| Formula | Symmetry | System | Theory | Remark | Result | expt. |
|---|---|---|---|---|---|---|
| InVO4 | Cmcm | - | r2SCAN | - | depth of the self-trapped electron's level 1.41 eV; electron self-trapping energy 0.50 eV | - |
| Li8Au | I4/mmm | - | r2SCAN | - | density 2.58 g/cm³; energy above competing phases 13 meV/atom; cohesive energy 1.95 eV/atom; states at Fermi level 0.39 per eV per atom | - |
| Cr3Si-type Mo3Si | - | (110) face | r2SCAN+rVV10 | - | work function 4.7 eV | - |
| m-Ni4B3 | - | (11-2) face, nonmagnetic calculation | r2SCAN | - | work function 5.0 eV | - |
| PaMoO5 | C2/c | - | r2SCAN | - | density 6.98 g/cm³; energy above competing phases 57 meV/atom; cohesive energy 6.67 eV/atom | - |
| Rb2SnO2S | Cmcm | (110) face | HSE06, as a correction to r2SCAN+rVV10 | about 0.6 eV less on a face of like energy | ionisation energy by HSE06 4.25 eV; electron affinity by HSE06 0.78 eV | - |
| LiCuTa2O6 | R3 | - | r2SCAN | - | calculated least direct gap 1.35 eV | - |
| Al2GeS | I-42d | - | HSE06+D3 | - | energy of formation -0.4 eV/atom | - |
| Sc2ZrN | Immm | - | r2SCAN | - | elongation of the equilibrium shape 1.06; flatness of the equilibrium shape 1.14; share of the equilibrium shape on its main form of face 32 %; mean surface energy of the equilibrium shape 1.51 J/m²; formation energy of a 5 nm particle -0.773 eV per atom; sphericity of the equilibrium shape 0.91 | - |
| Nb3Al2C | P4_132 | (110) face | the study of adsorption in HSE06 (starting from r2SCAN's structures) | - | adsorption energy of O by HSE06 -1.828 eV | - |
| Bi5Ru2O12 | C2/m | - | r2SCAN+rVV10 | - | largest atomic moment 1.23 μB; magnetisation 0.00 T; lead of parallel spins over the best other order -83 meV per magnetic atom | - |
| Nb10C7 | C2/m | (10-1) face, slab: large | r2SCAN | - | adsorption energy of H by r2SCAN -1.03 eV | - |
| CdIn2GeAs4 | I-4 | - | r2SCAN | - | shear modulus 29 GPa; Young's modulus 75 GPa | - |
| Cu2FeO4 | Imma | - | r2SCAN+U+rVV10 | - | volume 10 Å³/atom | - |
| Hf4TaRu5 | P4/mmm | (105) face | r2SCAN | - | work function 4.5 eV | - |
| GaAlN2 | P3m1 | - | r2SCAN+rVV10 | - | shear modulus 122 GPa; Young's modulus 306 GPa | - |
| cubic Er2Ge2O7 | - | - | a calculation of effective masses (r2SCAN on HSE06's structure, without spin-orbit coupling) | - | mean hole mass 2.48 mₑ; hole mass in the lightest direction 2.48 mₑ; hole mass in the heaviest direction 2.48 mₑ; density-of-states mass of the holes 10.65 mₑ; holes' distance to the next band at their edge 0.17 eV; holes' least distance to the next band, among the states near their edge 0.00 eV | - |
| BaPd(NO2)4·H2O | P2_1/c | - | r2SCAN | - | density 3.37 g/cm³; energy above competing phases 90 meV/atom; cohesive energy 4.08 eV/atom | - |
| Hf3Zn3N | Fd-3m | - | r2SCAN | - | density 11.63 g/cm³; energy above competing phases -33 meV/atom; cohesive energy 4.84 eV/atom; states at Fermi level 0.46 per eV per atom | - |
| La11ScAu12Bi16 | P-4 | - | PBEsol | - | net moment 0.0 μB/atom | - |
| Mg2Si2As3P | C2 | Ge on As's site | the study of a defect (r2SCAN, against HSE06's band edges) | - | defect's formation energy in mid-gap, under the growth that favours it 1.38 eV; defect's formation energy in mid-gap on its cheapest site, under the growth that favours it 1.38 eV | - |
| Rb2Ga2Sb2O7 | P-3m1 | - | r2SCAN | - | shear modulus 22 GPa; Young's modulus 56 GPa | - |
| NbOBr3 | P-42_1m | - | r2SCAN+rVV10 | - | energy of formation -1.6 eV/atom | NbOBr3 (phase not stated): formation enthalpy = -179.3 kcal/mol (298 K) |
| Lu3TaO7 | C222_1 | germanium dopant on a lutetium site | the study of a defect in HSE06 (with r2SCAN's lattice and size correction) | - | defect's acceptor level by HSE06, above the valence-band top 3.20 eV; defect's deepest level by HSE06, from the nearer band edge 1.92 eV; Ge's donor level below the conduction-band bottom, by HSE06 1.92 eV | - |